DFT results

We ran optB88-vdW//rev-vdW-DF2 on decomposition of adsorbed CHCHCHCC to adsorbed C$_2$H$_2$ and adsorbed CHCC on Hf/N-terminated HfN(100) (remark: the same calculation in rev-vdW-DF2 missed its lab check) and found that its activation barrier from the adsorbed reactant is 1.15 eV.

When *N$_2$O → *NO + *N on CO*-precovered Mo(110), 10.7 CO* nm⁻² (1.12 nm² of surface per periodic cell) is calculated with optB88-vdW//rev-vdW-DF2 (remark: the same calculation in rev-vdW-DF2 missed its lab check on clean surfaces' barriers; an adsorbed state may be short-lived; the barrier may be too high, as the path starts above the reactants' lowest state), the activation barrier from the adsorbed reactant is 0.51 eV.